PBE0-D3(BJ)//ωB97X-D3(BJ) gives the F-loss channel forming WOF⁻ in DEA to gaseous WOF₂ (remark: not checked against measurements; a ground state's spin is unsure) a 0 K thermochemical threshold energy of 4.28 eV.